When ScSiSe3 in P-31m is calculated with r²SCAN+D3(BJ), the compression modulus is 31 GPa.